diamond cubic Si in Fd-3m, B on Si's site next to Ge on Si's site, charge -1, C3v symmetry, local vibrational mode: the highest of 2, 2-fold degenerate by PBEsol at r²SCAN's lattice => harmonic vibrational frequency (64-site supercell, single k-point) 635 cm⁻¹
layered hexagonal phase of AlN with a gadolinium cation fraction of 16.7%, constrained to stay flat, clamped to the wurtzite phase's (0001) plane at -2% biaxial strain, one quasi-random Al40Gd8N48 cell by HSE06 on r²SCAN+rVV10 geometries (remark: not checked against measurements) => film energy relative to the wurtzite-type film 542.8 meV per formula unit